A C atom (in C2H2; bonded to H and C, and to O of the surface) of reacted C2H2 (inserted into a surface Si-O bond) on amorphous SiO2 with a surface OH density of 4.1 nm⁻² (adsorbed at an areal density of 0.69/nm²) was studied in r²SCAN on r²SCAN+rVV10 geometries (remark: one small patch, and a learned potential made the glass; the surface is metastable, as it has a lower form; other products may be lower), where its Q_Bader of C (ground state) equals 0.41 e, its Bader charge on C in the core-hole state, including the charge of the hole equals -0.57 e and its ΔN_Bader of the adsorbate (core-hole state minus ground state, overestimates charge transfer) equals 0.72.
Within r²SCAN on r²SCAN+rVV10 geometries, a C atom (bonded to H, 2 C and Ru; one of 5 alike) of intact adsorbed RuCpEt(CO)2 on bare Ru(0001) surface (adsorbed at an areal density of 0.99/nm²) (remark: at best metastable, as a reacted form is lower) is found to have a Q_Bader of C (ground state) of -0.08 e, a Bader charge on C in the core-hole state, including the charge of the hole of -1.26 e, a ΔN_Bader of the adsorbate (core-hole state minus ground state, overestimates charge transfer) of 0.75 and an initial-state ΔBE(C 1s) range across like atoms (max − min) of 0.24 eV.
A C atom (in C3H9Si; bonded to 3 H and Si; one of 3 alike) of reacted SiMe3Cl (split into C3H9Si (on O) and Cl (with no bond to the surface)) on amorphous Al2O3 with a surface OH density of 7.2 nm⁻² (adsorbed at an areal density of 0.90/nm²) was studied in r²SCAN on r²SCAN+rVV10 geometries (remark: one small patch, and a learned potential made the glass; the surface is metastable, as it has a lower form; other products may be lower), where its Q_Bader of C (ground state) equals -0.71 e, its Bader charge on C in the core-hole state, including the charge of the hole equals -1.40 e and its ΔN_Bader of the adsorbate (core-hole state minus ground state, overestimates charge transfer) equals 0.08.
Within r²SCAN on r²SCAN+rVV10 geometries, a C atom (bonded to 3 H and O; C-O 1.45 Å; one of 2 alike) of intact adsorbed Hf(OMe)4 on Mo(110)-(2×1) with 0.5 ML of O in threefold hollow sites (adsorbed at an areal density of 0.89/nm²) is found to have a Q_Bader of C (ground state) of 0.37 e, a Bader charge on C in the core-hole state, including the charge of the hole of -0.66 e and a ΔN_Bader of the adsorbate (core-hole state minus ground state, overestimates charge transfer) of 0.38.
Within r²SCAN on r²SCAN+rVV10 geometries, a C atom (in C2H3O; bonded to O and C, and to O of the surface) of reacted acetic acid (split into C2H3O (on Hf and O) and OH (on Hf)) on pristine monoclinic HfO2(001) (adsorbed at an areal density of 0.95/nm²) (remark: the surface is metastable, as it has a lower form; other products may be lower; less sure, as electrons probably drifted into a level that the hole pulls down) is found to have a Bader charge on C in the core-hole state, including the charge of the hole of 0.52 e and a ΔN_Bader of the adsorbate (core-hole state minus ground state, overestimates charge transfer) of 0.92.
Within r²SCAN on r²SCAN+rVV10 geometries, a C atom (bonded to 2 H, O and C; C-O 1.44 Å, C-C 1.51 Å; one of 3 alike) of intact adsorbed Si(OEt)4 on pristine p(2×2)-reconstructed Si(100) with buckled dimers (adsorbed at an areal density of 0.85/nm²) (remark: at best metastable, as a reacted form is lower) is found to have a Q_Bader of C (ground state) of 0.52 e, a Bader charge on C in the core-hole state, including the charge of the hole of -0.57 e, a ΔN_Bader of the adsorbate (core-hole state minus ground state, overestimates charge transfer) of 0.14 and an initial-state ΔBE(C 1s) range across like atoms (max − min) of 0.10 eV.